Computed values

We ran RPBE + transition-state theory with a kT/h prefactor on a Ga DB backed by three N atoms near the interface of SiO2 with the polar faces of GaN (0.7 Å into the GaN from interface 1, the Ga face, (0001), of GaN against SiO2, total charge 0, reaction: among the atoms of Ga-F + H2O, a step that breaks Ga-F, Ga-O and Ga-O and forms Ga-O, Ga-O and Ga-F) (remark: one path at one site in one model; a more direct path may be much lower; not checked against measurements) and found that its log10 of the forward rate per second (at 125 °C) is 9.6, its log10 of the forward rate per second (at 400 °C) is 11.2, its log10 of the reverse rate per second (at 125 °C) is -9.7 and its log10 of the reverse rate per second (at 400 °C) is -0.3.